Relaxed structures from a DFT study of Cu substituting for Co at the coincidence interface of B20 CoSi(001) with Ta-terminated WC-type TaN(0001)

They can include metastable forms and reference structures, such as a clean host or a free molecule. Learned potentials proposed many of the starting structures, and made any amorphous part.

A periodic cell (Co79CuN63Si80Ta84), relaxed in r2SCAN with the first 74 atoms held:
307
Lattice="8.7644 0 0 -4.3822 17.5288 0 -0.3116 -1.0505 22.454" pbc="T T T"
Co 3.882 3.992 0.503
Co -0.502 4.121 0.508
Co 3.947 8.681 0.545
Co -0.561 8.758 0.528
Si 7.466 1.862 0.631
Si 3.067 6.29 0.577
Si -1.336 6.476 0.585
Si 2.982 1.716 0.663
Si 3.086 10.933 0.671
Si -1.466 11.014 0.71
Co -0.606 13.179 0.732
Co -0.593 17.106 0.742
Co 4.016 17.264 0.721
Co 4.055 13.082 0.756
Si 3.081 15.164 0.82
Si 1.692 13.062 0.906
Si -1.637 15.138 0.925
Si 1.684 17.248 0.906
Si 1.688 8.6 0.998
Si 1.69 4.043 1.128
Si 6.053 4.155 1.085
Co 0.833 6.434 1.306
Co 5.19 6.435 1.349
Si 6.054 8.641 1.275
Co 0.816 10.894 1.315
Co 5.2 1.917 1.366
Co 0.803 1.946 1.489
Co 0.853 15.151 1.524
Si -2.711 17.23 1.525
Co 5.17 10.843 1.577
Si -2.705 12.961 1.594
Co -3.662 15.147 1.78
N -0.018 4.941 19.437
N -0.019 -0.039 19.543
N 2.909 -0.026 19.532
N 5.828 0.007 19.532
N 7.292 2.448 19.5
N 1.429 2.474 19.473
N 4.379 2.505 19.486
N 2.913 4.954 19.464
N 5.825 4.983 19.461
N -1.473 7.415 19.494
N 1.437 7.44 19.463
N 4.38 7.473 19.518
N 0.001 9.927 19.483
N 2.921 9.933 19.542
N -2.922 9.959 19.544
N -1.463 12.439 19.6
N 1.44 12.474 19.552
N 4.381 12.469 19.633
N -2.93 14.991 19.624
N 0.008 15.025 19.561
N 2.909 14.967 19.618
Ta -1.467 4.138 20.834
Ta 2.89 1.722 20.862
Ta 2.886 6.648 20.875
Ta -1.422 9.074 20.869
Ta 4.372 -0.806 21.004
Ta 7.263 -0.847 20.96
Ta 0.023 1.628 21.005
Ta 5.803 1.726 21.044
Ta 1.437 4.118 21.017
Ta 4.364 4.226 20.956
Ta 0.008 6.552 20.969
Ta 5.821 6.644 21.05
Ta 1.441 9.048 21.025
Ta 4.381 9.159 21.033
Ta 0.008 11.543 21.02
Ta 2.894 11.606 20.99
Ta -1.439 14.159 20.99
Ta 1.46 -0.855 21.132
Ta 1.414 14.095 21.057
Ta -2.907 11.592 21.153
Ta 4.412 14.145 21.185
Co -1.398 5.437 2.614
Co 2.996 5.399 2.644
Co 7.339 0.998 2.733
Si 3.886 3.241 2.731
Si -0.532 3.278 2.733
Si -0.491 7.731 2.701
Si 3.861 7.709 2.713
Co 2.953 9.847 2.704
Co -1.384 9.896 2.741
Co 3.021 1.014 2.82
Si -0.464 12.113 2.864
Si 3.828 12.088 2.91
Co 2.94 14.168 2.885
Si -0.484 16.396 2.944
Co -1.386 14.216 2.98
Si 3.798 16.444 2.966
Si 0.853 5.486 3.455
Si 5.244 5.482 3.471
Si 0.847 9.907 3.52
Si 0.829 1.085 3.637
Si 5.243 1.06 3.582
Co 1.738 3.224 3.599
Co 6.112 3.219 3.578
Co 1.731 7.65 3.571
Co 6.122 7.651 3.571
Si 5.236 9.887 3.623
Si 0.85 14.234 3.709
Co -2.651 12.02 3.781
Co 1.712 12.013 3.776
Si -3.553 14.243 3.823
Co -2.656 16.377 3.828
Co 1.713 16.36 3.805
Co -0.472 4.176 4.836
Co 3.94 4.169 4.837
Si -1.327 6.321 4.869
Si 3.05 6.314 4.855
Co -0.463 8.568 4.859
Co 3.921 8.553 4.88
Co 3.925 -0.212 5.041
Co 8.283 -0.21 5.042
Si 3.038 1.923 4.974
Si 7.413 1.926 4.968
Si -1.319 10.701 5.025
Si 3.04 10.685 5.026
Co -0.467 12.926 5.079
Co 3.902 12.913 5.079
Si 3.024 15.065 5.145
Si -1.342 15.074 5.161
Si 1.655 4.135 5.685
Si 6.074 4.118 5.706
Co 0.799 6.369 5.72
Co 5.205 6.379 5.737
Si 1.673 8.516 5.724
Co 0.781 1.989 5.828
Co 5.204 1.97 5.823
Si 6.075 8.507 5.759
Si 1.643 -0.252 5.903
Si 6.051 -0.274 5.901
Co 0.791 10.74 5.894
Co 5.182 10.747 5.916
Si 1.667 12.871 5.931
Si -2.704 12.873 5.951
Co -3.603 15.13 6.02
Co 0.795 15.114 6
Si 3.873 3.302 7.041
Co -1.374 5.449 7.003
Co 2.987 5.443 6.965
Co 2.968 1.082 7.134
Co 7.37 1.08 7.138
Si -0.505 7.672 7.123
Si 3.89 7.677 7.083
Co -1.369 9.781 7.11
Co 2.979 9.799 7.127
Si -0.525 3.319 7.164
Si -0.519 12.031 7.338
Si 3.864 12.035 7.332
Co -1.416 14.199 7.296
Co 2.972 14.194 7.276
Si -0.526 16.455 7.292
Si 3.851 16.474 7.367
Si 5.292 5.513 7.838
Co 1.708 3.303 7.901
Si 0.808 5.497 7.877
Co 1.7 7.635 7.922
Si 0.787 1.181 8.03
Si 5.248 1.152 7.993
Co 6.152 3.243 7.988
Si 0.823 9.815 8.006
Si 5.314 9.85 8.019
Co 6.19 7.585 8.07
Co 1.706 11.969 8.145
Si -3.566 14.282 8.145
Si 0.846 14.257 8.136
Co -2.628 11.975 8.213
Co 1.741 16.415 8.18
Co -2.682 16.467 8.153
Co 3.97 4.223 9.057
Si 3.031 6.308 9.183
Co 3.951 8.546 9.194
Co 3.896 -0.093 9.342
Si 3.017 2.048 9.316
Co -0.507 4.238 9.356
Co 8.252 -0.052 9.549
Co -0.502 13.007 9.515
Co 3.864 12.974 9.493
Cu -0.497 8.489 9.555
Si 3.026 10.634 9.58
Si -1.369 15.214 9.62
Si 2.995 15.135 9.836
Si 7.384 2.118 9.914
Si 1.954 4.273 9.941
Si -1.388 6.28 9.939
Si 5.988 4.26 10.032
Si -1.376 10.887 9.985
Co 5.044 2.164 10.126
Co 0.942 6.29 10.078
Co 5.014 6.343 10.078
Si 1.902 8.373 10.081
Si 5.987 -0.046 10.207
Si 1.734 0.069 10.175
Co 0.916 2.265 10.153
Si 5.944 8.412 10.198
Co 0.84 10.511 10.249
Si 1.64 12.806 10.242
Co 5.172 10.652 10.283
Si -2.774 13.03 10.255
Co 0.752 15.209 10.315
Co -3.536 15.288 10.33
Ta 4.337 4.149 12.117
Ta 2.885 6.609 12.141
Ta 2.9 1.591 12.16
Ta 7.315 4.051 12.249
Ta 4.298 9.139 12.24
Ta -1.483 9.246 12.243
Ta -1.451 14.173 12.246
Ta -0.024 1.518 12.275
Ta 5.845 1.588 12.329
Ta 1.388 4.131 12.305
Ta -0.058 6.642 12.289
Ta 5.862 6.641 12.304
Ta 2.92 11.627 12.25
Ta 0.01 11.743 12.32
Ta 4.354 14.075 12.334
Ta 2.928 16.568 12.279
Ta -0.011 16.679 12.283
Ta 1.438 9.209 12.389
Ta -2.946 11.664 12.44
Ta 1.482 14.17 12.417
Ta -2.968 16.593 12.44
N 1.441 2.417 13.703
N 4.359 2.45 13.677
N 5.821 4.941 13.681
N -0.042 4.983 13.744
N 2.9 4.967 13.668
N -1.485 7.508 13.738
N 1.435 7.468 13.723
N 4.363 7.468 13.709
N -0.014 -0.095 13.825
N 2.904 -0.057 13.768
N 5.827 -0.085 13.772
N 7.302 2.44 13.757
N -0.026 10.02 13.776
N 2.914 9.979 13.775
N 5.814 9.965 13.771
N -1.469 12.5 13.81
N 1.452 12.469 13.813
N 4.375 12.458 13.849
N -2.933 14.93 13.811
N -0.015 14.988 13.784
N 2.93 14.954 13.838
Ta 2.907 1.619 15.146
Ta 1.441 4.121 15.145
Ta 4.362 4.122 15.111
Ta 2.904 6.631 15.127
Ta -0.015 1.611 15.186
Ta 5.825 1.614 15.181
Ta 7.283 4.121 15.151
Ta -0.021 6.64 15.164
Ta 5.821 6.632 15.157
Ta -1.479 9.144 15.182
Ta 1.444 9.138 15.203
Ta 4.366 9.133 15.187
Ta -0.013 11.649 15.231
Ta 2.911 11.64 15.23
Ta -1.468 14.144 15.234
Ta -2.93 16.634 15.249
Ta -0.014 16.645 15.209
Ta 2.909 16.637 15.225
Ta -2.932 11.64 15.261
Ta 1.451 14.14 15.258
Ta 4.374 14.133 15.265
N 7.288 2.449 16.616
N 1.446 2.456 16.606
N 4.366 2.462 16.596
N -0.013 4.957 16.593
N 2.906 4.958 16.577
N 5.82 4.961 16.586
N -1.481 7.461 16.611
N 1.447 7.461 16.606
N 4.366 7.464 16.608
N -0.012 9.969 16.645
N -0.013 -0.055 16.67
N 2.909 -0.048 16.652
N 5.829 -0.047 16.655
N 2.913 9.968 16.654
N 5.826 9.966 16.659
N -1.472 12.477 16.696
N 1.453 12.472 16.687
N 4.372 12.472 16.711
N -2.932 14.969 16.709
N -0.013 14.98 16.685
N 2.916 14.971 16.703
Ta 2.908 1.63 18.046
Ta -1.48 4.126 18.024
Ta 1.446 4.129 18.044
Ta 4.367 4.136 18.033
Ta -0.015 6.621 18.046
Ta 2.909 6.626 18.032
Ta -0.017 1.621 18.078
Ta 5.827 1.632 18.079
Ta 5.825 6.631 18.063
Ta -1.474 9.124 18.066
Ta 1.454 9.127 18.085
Ta 4.374 9.133 18.099
Ta -0.008 11.634 18.119
Ta 2.915 11.634 18.13
Ta -1.467 14.144 18.148
Ta 1.452 14.145 18.145
Ta -2.934 16.649 18.146
Ta 2.909 16.649 18.118
Ta -0.011 16.662 18.11
Ta -2.931 11.637 18.163
Ta 4.375 14.141 18.187

A periodic cell (Co79CuN63Si80Ta84), relaxed in r2SCAN with the first 74 atoms held:
307
Lattice="8.7644 0 0 -4.3822 17.5288 0 -0.3116 -1.0505 22.454" pbc="T T T"
Co 3.882 3.992 0.503
Co -0.502 4.121 0.508
Co 3.947 8.681 0.545
Co -0.561 8.758 0.528
Si 7.466 1.862 0.631
Si 3.067 6.29 0.577
Si -1.336 6.476 0.585
Si 2.982 1.716 0.663
Si 3.086 10.933 0.671
Si -1.466 11.014 0.71
Co -0.606 13.179 0.732
Co -0.593 17.106 0.742
Co 4.016 17.264 0.721
Co 4.055 13.082 0.756
Si 3.081 15.164 0.82
Si 1.692 13.062 0.906
Si -1.637 15.138 0.925
Si 1.684 17.248 0.906
Si 1.688 8.6 0.998
Si 1.69 4.043 1.128
Si 6.053 4.155 1.085
Co 0.833 6.434 1.306
Co 5.19 6.435 1.349
Si 6.054 8.641 1.275
Co 0.816 10.894 1.315
Co 5.2 1.917 1.366
Co 0.803 1.946 1.489
Co 0.853 15.151 1.524
Si -2.711 17.23 1.525
Co 5.17 10.843 1.577
Si -2.705 12.961 1.594
Co -3.662 15.147 1.78
N -0.018 4.941 19.437
N -0.019 -0.039 19.543
N 2.909 -0.026 19.532
N 5.828 0.007 19.532
N 7.292 2.448 19.5
N 1.429 2.474 19.473
N 4.379 2.505 19.486
N 2.913 4.954 19.464
N 5.825 4.983 19.461
N -1.473 7.415 19.494
N 1.437 7.44 19.463
N 4.38 7.473 19.518
N 0.001 9.927 19.483
N 2.921 9.933 19.542
N -2.922 9.959 19.544
N -1.463 12.439 19.6
N 1.44 12.474 19.552
N 4.381 12.469 19.633
N -2.93 14.991 19.624
N 0.008 15.025 19.561
N 2.909 14.967 19.618
Ta -1.467 4.138 20.834
Ta 2.89 1.722 20.862
Ta 2.886 6.648 20.875
Ta -1.422 9.074 20.869
Ta 4.372 -0.806 21.004
Ta 7.263 -0.847 20.96
Ta 0.023 1.628 21.005
Ta 5.803 1.726 21.044
Ta 1.437 4.118 21.017
Ta 4.364 4.226 20.956
Ta 0.008 6.552 20.969
Ta 5.821 6.644 21.05
Ta 1.441 9.048 21.025
Ta 4.381 9.159 21.033
Ta 0.008 11.543 21.02
Ta 2.894 11.606 20.99
Ta -1.439 14.159 20.99
Ta 1.46 -0.855 21.132
Ta 1.414 14.095 21.057
Ta -2.907 11.592 21.153
Ta 4.412 14.145 21.185
Co -1.403 5.435 2.612
Co 2.993 5.398 2.643
Co 7.337 0.989 2.728
Si 3.884 3.237 2.725
Si -0.536 3.273 2.724
Si -0.495 7.729 2.708
Si 3.855 7.706 2.718
Co 2.944 9.839 2.706
Co -1.39 9.89 2.745
Co 3.021 1.007 2.816
Si -0.471 12.1 2.869
Si 3.82 12.078 2.913
Co 2.935 14.159 2.882
Si -0.488 16.386 2.942
Co -1.39 14.206 2.98
Si 3.792 16.433 2.965
Si 0.85 5.482 3.45
Si 5.24 5.479 3.471
Si 0.837 9.894 3.531
Si 5.241 1.046 3.574
Si 0.827 1.07 3.629
Co 1.739 3.214 3.589
Co 6.109 3.209 3.569
Co 1.723 7.645 3.579
Co 6.115 7.649 3.572
Si 5.225 9.877 3.627
Si 0.844 14.217 3.709
Co -2.656 12.003 3.787
Co 1.705 11.996 3.783
Si -3.561 14.228 3.822
Co 1.708 16.344 3.803
Co -2.659 16.362 3.823
Co -0.473 4.164 4.814
Co 3.934 4.156 4.827
Si -1.338 6.314 4.862
Si 3.042 6.306 4.859
Co 3.908 8.541 4.892
Co -0.481 8.558 4.88
Co 3.926 -0.23 5.035
Co 8.277 -0.229 5.039
Si 3.038 1.907 4.964
Si 7.409 1.907 4.954
Si 3.024 10.667 5.041
Si -1.337 10.681 5.051
Co -0.476 12.908 5.084
Co 3.889 12.897 5.082
Si 3.016 15.046 5.147
Si -1.35 15.056 5.159
Si 1.659 4.121 5.669
Si 6.063 4.1 5.692
Co 0.778 6.362 5.725
Co 5.192 6.366 5.738
Si 1.654 8.497 5.743
Co 0.787 1.96 5.805
Co 5.204 1.951 5.815
Si 6.064 8.491 5.77
Si 1.636 -0.276 5.897
Co 0.776 10.714 5.916
Co 5.162 10.723 5.925
Si 1.657 12.846 5.94
Si 1.665 17.233 5.9
Si -2.723 12.854 5.952
Co -3.612 15.11 6.021
Co 0.79 15.091 6
Si 3.875 3.283 7.025
Co -1.373 5.408 6.965
Co 2.99 5.425 6.963
Co 2.972 1.051 7.113
Co 7.368 1.064 7.131
Si -0.52 3.295 7.093
Si 3.867 7.653 7.112
Si -0.541 7.63 7.18
Co -1.413 9.769 7.172
Co 2.955 9.772 7.151
Si -0.538 12.014 7.331
Si 3.842 12.014 7.343
Co -1.43 14.179 7.293
Co 2.96 14.172 7.282
Si -0.532 16.429 7.282
Si 3.843 16.453 7.364
Si 0.817 5.437 7.835
Si 5.305 5.48 7.838
Co 1.718 3.276 7.866
Co 1.672 7.588 7.941
Si 5.243 1.13 7.983
Si 0.782 1.164 8.019
Co 6.171 3.222 8.006
Co 6.129 7.562 8.038
Si 0.808 9.795 8.034
Si 5.234 9.828 8.03
Si 0.834 14.232 8.138
Co -2.69 16.443 8.145
Co 1.697 11.933 8.163
Co -2.667 11.965 8.197
Si -3.58 14.258 8.153
Co 1.735 16.388 8.176
Co 3.973 4.197 9.042
Si 3.01 6.277 9.22
Co 3.886 -0.126 9.325
Si 3.001 2.005 9.279
Co 3.886 8.51 9.258
Cu -0.533 4.21 9.401
Co -0.522 8.498 9.411
Co 8.246 -0.093 9.546
Co 3.852 12.945 9.516
Co -0.507 12.953 9.487
Si -1.377 15.176 9.603
Si 2.998 10.588 9.653
Si -1.367 10.694 9.748
Si 2.991 15.11 9.844
Si 7.346 2.039 9.93
Si 1.996 4.201 9.957
Co 0.88 6.167 10.04
Si -1.411 6.402 10.025
Co 5.017 2.123 10.11
Co 0.89 2.233 10.127
Si 5.944 4.231 10.067
Co 5.023 6.325 10.074
Si 1.732 8.283 10.105
Si 5.968 -0.081 10.204
Si 1.733 0.043 10.166
Si 5.953 8.437 10.156
Si -2.748 12.98 10.249
Co 0.817 10.504 10.299
Co 5.178 10.652 10.291
Si 1.619 12.793 10.251
Co 0.736 15.19 10.311
Co -3.532 15.269 10.328
Ta 4.327 4.156 12.127
Ta 2.893 6.655 12.132
Ta 2.893 1.6 12.15
Ta 7.321 4.084 12.242
Ta -1.443 9.251 12.224
Ta -1.457 14.175 12.246
Ta -0.029 1.533 12.273
Ta 5.84 1.601 12.322
Ta 1.41 4.151 12.317
Ta -0.022 6.694 12.293
Ta 5.861 6.668 12.311
Ta 4.336 9.155 12.254
Ta 2.928 11.644 12.257
Ta -0.001 11.756 12.314
Ta 4.356 14.082 12.331
Ta 2.926 16.574 12.28
Ta -0.016 16.686 12.28
Ta 1.468 9.243 12.399
Ta -2.938 11.668 12.445
Ta 1.48 14.177 12.418
Ta -2.974 16.601 12.438
N 1.44 2.429 13.699
N 4.359 2.462 13.674
N 7.301 2.459 13.748
N -0.031 5.011 13.739
N 2.908 4.983 13.67
N 5.828 4.959 13.677
N -1.471 7.522 13.738
N 1.454 7.492 13.735
N 4.373 7.485 13.721
N -0.017 -0.084 13.823
N 5.826 -0.075 13.767
N 2.902 -0.046 13.763
N -0.02 10.028 13.776
N 2.932 9.996 13.788
N 5.832 9.972 13.771
N -1.465 12.51 13.818
N 1.451 12.477 13.812
N -2.932 14.939 13.811
N -0.016 14.997 13.782
N 2.93 14.963 13.838
N 4.383 12.467 13.851
Ta 2.907 1.628 15.143
Ta 1.445 4.133 15.146
Ta 4.366 4.133 15.111
Ta 7.288 4.133 15.146
Ta 2.912 6.643 15.131
Ta -0.015 1.621 15.183
Ta 5.827 1.624 15.177
Ta 5.829 6.641 15.16
Ta -0.012 6.653 15.165
Ta 1.453 9.149 15.209
Ta 4.376 9.143 15.193
Ta -1.47 9.153 15.183
Ta -0.009 11.658 15.231
Ta 2.916 11.65 15.233
Ta -1.467 14.152 15.235
Ta -2.931 16.642 15.247
Ta 2.908 16.646 15.224
Ta -0.014 16.654 15.206
Ta -2.926 11.649 15.264
Ta 1.452 14.148 15.257
Ta 4.375 14.141 15.265
N 2.909 -0.041 16.65
N 1.447 2.463 16.603
N 4.367 2.468 16.595
N 7.289 2.456 16.613
N -0.011 4.964 16.593
N 2.91 4.965 16.578
N 5.824 4.967 16.585
N -1.476 7.468 16.613
N 1.453 7.468 16.61
N 4.371 7.47 16.611
N -0.008 9.976 16.647
N -0.013 -0.049 16.668
N 5.829 -0.04 16.653
N 2.919 9.976 16.658
N 5.832 9.973 16.662
N -1.469 12.483 16.698
N 1.456 12.478 16.688
N 4.375 12.479 16.712
N -2.931 14.976 16.709
N -0.012 14.986 16.685
N 2.917 14.978 16.703
Ta 2.908 1.633 18.045
Ta -1.479 4.129 18.023
Ta 1.448 4.132 18.044
Ta 4.369 4.139 18.033
Ta -0.012 6.625 18.047
Ta 2.912 6.63 18.034
Ta -0.016 1.624 18.076
Ta 5.827 1.635 18.078
Ta 5.827 6.634 18.064
Ta -1.472 9.128 18.067
Ta 1.456 9.131 18.087
Ta 4.377 9.136 18.101
Ta -0.007 11.638 18.12
Ta 2.917 11.638 18.131
Ta -1.467 14.148 18.148
Ta 1.452 14.149 18.145
Ta -2.934 16.653 18.145
Ta -0.011 16.665 18.109
Ta 2.909 16.653 18.117
Ta -2.929 11.641 18.164
Ta 4.375 14.144 18.187

A periodic cell (Co79CuN63Si80Ta84), relaxed in r2SCAN with the first 74 atoms held:
307
Lattice="8.7644 0 0 -4.3822 17.5288 0 -0.3116 -1.0505 22.454" pbc="T T T"
Co 3.882 3.992 0.503
Co -0.502 4.121 0.508
Co 3.947 8.681 0.545
Co -0.561 8.758 0.528
Si 7.466 1.862 0.631
Si 3.067 6.29 0.577
Si -1.336 6.476 0.585
Si 2.982 1.716 0.663
Si 3.086 10.933 0.671
Si -1.466 11.014 0.71
Co -0.606 13.179 0.732
Co -0.593 17.106 0.742
Co 4.016 17.264 0.721
Co 4.055 13.082 0.756
Si 3.081 15.164 0.82
Si 1.692 13.062 0.906
Si -1.637 15.138 0.925
Si 1.684 17.248 0.906
Si 1.688 8.6 0.998
Si 1.69 4.043 1.128
Si 6.053 4.155 1.085
Co 0.833 6.434 1.306
Co 5.19 6.435 1.349
Si 6.054 8.641 1.275
Co 0.816 10.894 1.315
Co 5.2 1.917 1.366
Co 0.803 1.946 1.489
Co 0.853 15.151 1.524
Si -2.711 17.23 1.525
Co 5.17 10.843 1.577
Si -2.705 12.961 1.594
Co -3.662 15.147 1.78
N -0.018 4.941 19.437
N -0.019 -0.039 19.543
N 2.909 -0.026 19.532
N 5.828 0.007 19.532
N 7.292 2.448 19.5
N 1.429 2.474 19.473
N 4.379 2.505 19.486
N 2.913 4.954 19.464
N 5.825 4.983 19.461
N -1.473 7.415 19.494
N 1.437 7.44 19.463
N 4.38 7.473 19.518
N 0.001 9.927 19.483
N 2.921 9.933 19.542
N -2.922 9.959 19.544
N -1.463 12.439 19.6
N 1.44 12.474 19.552
N 4.381 12.469 19.633
N -2.93 14.991 19.624
N 0.008 15.025 19.561
N 2.909 14.967 19.618
Ta -1.467 4.138 20.834
Ta 2.89 1.722 20.862
Ta 2.886 6.648 20.875
Ta -1.422 9.074 20.869
Ta 4.372 -0.806 21.004
Ta 7.263 -0.847 20.96
Ta 0.023 1.628 21.005
Ta 5.803 1.726 21.044
Ta 1.437 4.118 21.017
Ta 4.364 4.226 20.956
Ta 0.008 6.552 20.969
Ta 5.821 6.644 21.05
Ta 1.441 9.048 21.025
Ta 4.381 9.159 21.033
Ta 0.008 11.543 21.02
Ta 2.894 11.606 20.99
Ta -1.439 14.159 20.99
Ta 1.46 -0.855 21.132
Ta 1.414 14.095 21.057
Ta -2.907 11.592 21.153
Ta 4.412 14.145 21.185
Co -1.401 5.438 2.615
Co 2.993 5.4 2.645
Co 7.338 0.995 2.728
Si 3.886 3.241 2.728
Si -0.532 3.28 2.73
Si -0.493 7.729 2.709
Si 3.857 7.707 2.718
Co 2.946 9.841 2.705
Co -1.387 9.891 2.745
Co 3.024 1.012 2.817
Si -0.467 12.103 2.867
Si 3.824 12.08 2.912
Co 2.939 14.161 2.882
Si -0.484 16.391 2.939
Co -1.385 14.209 2.978
Si 3.794 16.438 2.957
Si 0.849 5.486 3.457
Si 5.24 5.483 3.473
Si 0.84 9.897 3.53
Si 0.834 1.081 3.627
Si 5.245 1.056 3.577
Co 1.74 3.224 3.594
Co 6.111 3.22 3.569
Co 1.724 7.647 3.58
Co 6.12 7.649 3.576
Si 5.229 9.879 3.625
Si 0.849 14.222 3.705
Co -2.651 12.007 3.784
Co 1.708 12.001 3.781
Si -3.555 14.23 3.818
Co 1.712 16.349 3.799
Co -2.654 16.367 3.819
Co -0.472 4.173 4.831
Co 3.937 4.161 4.836
Si 7.416 1.924 4.949
Si -1.336 6.316 4.877
Si 3.042 6.309 4.862
Co 3.911 8.548 4.889
Co -0.476 8.563 4.88
Co 3.932 -0.223 5.031
Co 8.287 -0.219 5.021
Si 3.044 1.919 4.967
Si -1.33 10.687 5.047
Si 3.03 10.674 5.036
Co -0.467 12.915 5.082
Co 3.893 12.904 5.081
Si 3.024 15.052 5.139
Si -1.339 15.063 5.153
Si 1.655 4.129 5.683
Si 6.074 4.111 5.699
Co 0.781 6.366 5.737
Co 5.192 6.37 5.734
Si 1.659 8.503 5.74
Co 0.781 1.982 5.81
Co 5.213 1.963 5.819
Si 6.067 8.5 5.768
Si 1.649 -0.261 5.885
Co 0.783 10.723 5.911
Co 5.169 10.732 5.919
Si -2.714 12.861 5.949
Si 1.666 12.857 5.94
Si 1.67 17.242 5.893
Co -3.595 15.111 6.006
Co 0.802 15.101 5.998
Si 3.88 3.293 7.037
Co -1.385 5.426 7.003
Co 2.981 5.436 6.972
Co 2.987 1.063 7.111
Co 7.393 1.06 7.098
Si 3.871 7.666 7.103
Co 2.961 9.785 7.145
Si -0.52 3.298 7.174
Si -0.534 7.648 7.175
Co -1.401 9.781 7.168
Si -0.527 12.025 7.326
Si 3.853 12.027 7.336
Co -1.416 14.189 7.287
Co 2.973 14.19 7.285
Si -0.518 16.438 7.268
Si 3.865 16.468 7.307
Si 5.277 5.5 7.833
Co 1.718 3.282 7.884
Si 0.804 5.462 7.867
Co 1.68 7.604 7.937
Si 5.285 1.141 7.989
Si 0.805 1.153 7.997
Co 6.159 3.236 7.989
Co 6.132 7.578 8.028
Si 0.814 9.809 8.029
Si 5.253 9.843 8.024
Si 0.846 14.252 8.139
Co -2.685 16.465 8.135
Co 1.706 11.946 8.156
Co -2.655 11.975 8.195
Si -3.569 14.277 8.152
Co 1.786 16.416 8.213
Co 3.972 4.21 9.06
Si 3.02 6.292 9.215
Co 3.916 8.531 9.238
Co 3.905 -0.12 9.293
Si 3.027 2.026 9.287
Co -0.53 4.259 9.357
Co -0.499 8.5 9.416
Co 3.869 12.94 9.514
Co -0.496 12.958 9.48
Si 3.022 10.606 9.632
Si -1.379 15.167 9.581
Cu 8.246 -0.089 9.665
Si -1.351 10.698 9.751
Si 1.946 4.223 9.933
Si -1.376 6.346 9.865
Si 2.966 15.031 9.889
Si 5.985 4.302 10.041
Co 0.897 2.196 10.105
Co 5.048 2.152 10.11
Si 7.369 2.254 10.073
Co 0.929 6.239 10.074
Co 5.014 6.357 10.075
Si 1.792 8.336 10.083
Si 5.912 -0.063 10.243
Si 1.818 0.033 10.175
Si 5.989 8.423 10.154
Co 0.838 10.511 10.292
Co 5.196 10.653 10.292
Si 1.62 12.779 10.253
Si -2.733 12.98 10.251
Co 0.728 15.204 10.313
Co -3.545 15.277 10.322
Ta 4.333 4.153 12.113
Ta 2.896 6.636 12.135
Ta 2.894 1.6 12.159
Ta 4.328 9.143 12.235
Ta -1.449 9.247 12.23
Ta -1.458 14.173 12.246
Ta -0.017 1.528 12.291
Ta 5.845 1.593 12.331
Ta 1.399 4.148 12.3
Ta 7.311 4.073 12.265
Ta -0.041 6.668 12.274
Ta 5.87 6.652 12.292
Ta 2.927 11.637 12.256
Ta -0.003 11.752 12.312
Ta 4.35 14.082 12.336
Ta 2.924 16.566 12.286
Ta -0.032 16.681 12.3
Ta 1.457 9.23 12.393
Ta -2.941 11.664 12.444
Ta 1.472 14.171 12.421
Ta -2.979 16.602 12.448
N 1.439 2.425 13.705
N 4.36 2.457 13.676
N -0.037 5 13.739
N 2.904 4.977 13.664
N 5.824 4.953 13.68
N -1.476 7.519 13.735
N 1.444 7.48 13.722
N 4.373 7.476 13.708
N -0.02 -0.087 13.834
N 2.897 -0.052 13.774
N 5.821 -0.082 13.775
N 7.302 2.45 13.759
N -0.023 10.023 13.775
N 2.926 9.988 13.778
N 5.827 9.967 13.766
N -1.469 12.507 13.817
N 1.447 12.472 13.812
N -2.937 14.935 13.813
N -0.02 14.993 13.789
N 2.926 14.955 13.84
N 4.379 12.461 13.851
Ta 2.905 1.626 15.147
Ta 1.443 4.129 15.143
Ta 4.363 4.129 15.109
Ta 2.909 6.638 15.125
Ta -0.016 1.617 15.191
Ta 5.824 1.619 15.183
Ta 7.285 4.129 15.152
Ta -0.016 6.648 15.159
Ta 5.826 6.638 15.154
Ta -1.474 9.148 15.181
Ta 1.449 9.144 15.204
Ta 4.372 9.138 15.186
Ta 2.913 11.644 15.231
Ta -0.012 11.653 15.23
Ta -1.47 14.148 15.237
Ta -0.017 16.649 15.213
Ta 2.906 16.641 15.229
Ta -2.929 11.644 15.262
Ta 1.449 14.143 15.259
Ta 4.373 14.136 15.267
Ta -2.934 16.638 15.253
N 1.446 2.462 16.606
N 4.365 2.466 16.596
N 7.287 2.454 16.617
N -0.011 4.963 16.592
N 2.907 4.963 16.575
N 5.821 4.966 16.585
N -1.478 7.465 16.61
N 1.45 7.465 16.605
N 4.37 7.468 16.607
N -0.01 9.973 16.645
N -0.015 -0.052 16.673
N 2.908 -0.044 16.654
N 5.828 -0.044 16.657
N 2.917 9.971 16.655
N 5.829 9.969 16.66
N -1.472 12.479 16.697
N 1.454 12.474 16.688
N 4.373 12.475 16.712
N -2.933 14.972 16.711
N -0.014 14.982 16.687
N 2.915 14.974 16.705
Ta 2.907 1.633 18.047
Ta -1.48 4.128 18.024
Ta 1.447 4.131 18.044
Ta 4.368 4.138 18.032
Ta -0.013 6.624 18.045
Ta 2.911 6.628 18.031
Ta -0.017 1.623 18.079
Ta 5.826 1.634 18.08
Ta 5.826 6.633 18.062
Ta -1.473 9.126 18.065
Ta 1.455 9.129 18.085
Ta 4.375 9.134 18.099
Ta -0.008 11.635 18.119
Ta 2.916 11.635 18.13
Ta -1.468 14.145 18.149
Ta 1.451 14.147 18.146
Ta -2.935 16.651 18.147
Ta -0.012 16.664 18.111
Ta 2.908 16.651 18.12
Ta -2.93 11.639 18.163
Ta 4.374 14.142 18.188
